{"formula": "Sc3Ag9Zn2", "sg": "Immm", "xc": "r2SCAN meta-GGA", "width of the hyperbolic region [eV]": 0.00, "average imaginary part of the interband relative permittivity (800–2500 nm)": 44}
{"formula": "CaMg2Y", "sg": "#123", "xc": "r2SCAN meta-GGA", "width of the hyperbolic region [eV]": 0.00, "average imaginary part of the interband relative permittivity (800–2500 nm)": 27}
{"formula": "Y2Pt4InSn3", "sg": "P-4m2", "xc": "r2SCAN meta-GGA", "width of the hyperbolic region [eV]": 0.00, "average imaginary part of the interband relative permittivity (800–2500 nm)": 28}
{"formula": "PtSn2Zr6", "sg": "#189", "xc": "r2SCAN meta-GGA", "width of the hyperbolic region [eV]": 0.00, "average imaginary part of the interband relative permittivity (800–2500 nm)": 30}
{"formula": "Ca3Si2N2", "sg": "P21/m", "xc": "r2SCAN meta-GGA", "width of the hyperbolic region [eV]": 1.02, "average imaginary part of the interband relative permittivity (800–2500 nm)": 1.7}
{"formula": "PdSrZn2", "sg": "#166", "xc": "r2SCAN meta-GGA", "width of the hyperbolic region [eV]": 0.00, "average imaginary part of the interband relative permittivity (800–2500 nm)": 25}
{"formula": "Cu2In2La", "sg": "#139", "xc": "r2SCAN meta-GGA", "width of the hyperbolic region [eV]": 0.00, "average imaginary part of the interband relative permittivity (800–2500 nm)": 28}
{"formula": "AgAl3Ca3", "sg": "#12", "xc": "r2SCAN meta-GGA", "width of the hyperbolic region [eV]": 0.00, "average imaginary part of the interband relative permittivity (800–2500 nm)": 33}
{"formula": "N2ScTi", "sg": "#123", "xc": "r2SCAN meta-GGA", "width of the hyperbolic region [eV]": 0.00, "average imaginary part of the interband relative permittivity (800–2500 nm)": 1.4}
{"formula": "NiPtTe4", "sg": "#10", "xc": "r2SCAN+rVV10", "width of the hyperbolic region [eV]": 0.00, "average imaginary part of the interband relative permittivity (800–2500 nm)": 42}
{"formula": "Ti2VIr", "sg": "P42/mmc", "xc": "r2SCAN meta-GGA", "width of the hyperbolic region [eV]": 0.00, "average imaginary part of the interband relative permittivity (800–2500 nm)": 51}
{"formula": "CaPtZn", "sg": "#189", "xc": "r2SCAN meta-GGA", "width of the hyperbolic region [eV]": 0.00, "average imaginary part of the interband relative permittivity (800–2500 nm)": 35}
{"formula": "Au2Mg3", "sg": "#139", "xc": "r2SCAN meta-GGA", "width of the hyperbolic region [eV]": 0.00, "average imaginary part of the interband relative permittivity (800–2500 nm)": 40}
{"formula": "LaSrZn2", "sg": "#123", "xc": "r2SCAN meta-GGA", "width of the hyperbolic region [eV]": 0.00, "average imaginary part of the interband relative permittivity (800–2500 nm)": 34}
{"formula": "Au5SrZn2", "sg": "#71", "xc": "r2SCAN meta-GGA", "width of the hyperbolic region [eV]": 0.00, "average imaginary part of the interband relative permittivity (800–2500 nm)": 45}
{"formula": "CaLa2Rh", "sg": "#166", "xc": "r2SCAN meta-GGA", "width of the hyperbolic region [eV]": 0.00, "average imaginary part of the interband relative permittivity (800–2500 nm)": 32}